First-principles data

Crystal & Symmetry & Case & measured & Theory & Remark & Result \\
\hline
antiperovskite Co4N & - & -3% (111) biaxial strain & - & r2SCAN+rVV10 & - & net moment 1.33 μB/atom \\
orthorhombic Sc2S3 & #71 & - & - & PET-OMAD-S (machine-learned potential) & - & lowest optical phonon at the zone centre (negative if imaginary) 117.8 cm⁻¹ \\
tetragonal Au4Ag3 & #139 & - & - & EAM (force field) & without LO-TO splitting & top optical phonon 152 cm-1 \\
tetragonal Al5PAs4 & #82 & - & - & GFN1-xTB (tight binding) & - & shear modulus (Hill average) 30.12 GPa; Young's modulus (Hill average) 78.74 GPa; elastic constant C11 101.1 GPa; elastic constant C12 47.42 GPa; elastic constant C13 55.36 GPa; elastic constant C33 93.59 GPa \\
GaSc2Al3N6 & P3m1 & - & - & DFT-r2SCAN & - & volume 9.5 Å³/atom \\
rhombohedral CoPtNiSi3 & #160 & - & - & DFT-r2SCAN & - & density of states within about 0.2 eV of the Fermi level 0.480 states/eV per atom \\
orthorhombic BaSbO2Cl & #63 & - & - & DFT-r2SCAN & - & highest zone-centre vibration of the computed cell 595.4 cm⁻¹ \\
RbCsO6 & Cmmm & - & - & MACE-MPA-0 (machine-learned potential) & doubtful: it relaxed to a cell whose proportions differ from the given one's by over 8% & bulk modulus 15 GPa \\
trigonal Sn5Si2C & #156 & - & - & GFN1-xTB (tight binding) & - & lowest optical phonon at the zone centre (negative if imaginary) -33.21 cm⁻¹ \\
tetragonal MgSe & #136 & - & MgSe (zinc blende, F-43m): band gap = 4.05 eV (300 K) & DFT-HSE06 & - & theoretical smallest direct gap 3.624 eV \\
monoclinic Sn7GeAs8Se8 & #3 & pressure: 2 GPa & - & r2SCAN+D3(BJ) & - & longest distance from As to its first shell of neighbours 2.637 Å; change in volume -7.168 % \\
hexagonal BaCaPH & #186 & - & - & LDA+SOC & doubtful: it includes the strain energy of another functional's geometry & energy of formation -0.95 eV/atom \\
tetragonal Ba2BeN2 & #139 & uniaxially strained by -1.5% along [100] & - & PBEsol+D3(BJ) & doubtful & static permittivity 37.2 \\
tetragonal CdGa3 & #123 & - & - & DFT-r2SCAN & doubtful & mean distance to the nearest neighbour 3.000 Å \\
tetragonal Sr2NiAuN & #123 & - & - & DFT-r2SCAN & - & density of states within about 0.2 eV of the Fermi level 0.481 states/eV per atom; Drude plasma energy (mean over directions) 3.495 eV; Drude plasma energy (in the basal plane) 2.809 eV; Drude plasma energy (along c) 4.569 eV; resistivity times mean free path, ρλ (mean over directions) 19.27 10⁻¹⁶ Ω m²; resistivity times mean free path, ρλ (in the basal plane) 32.26 10⁻¹⁶ Ω m² \\
monoclinic BaZrSi2O7 & #5 & - & - & DFT-r2SCAN & - & density 4.440 g/cm³; mean distance to the nearest neighbour 1.748 Å; lattice constant a 7.191 Å; lattice constant b 8.854 Å; lattice constant c 4.717 Å; β of the conventional cell 98.85 ° \\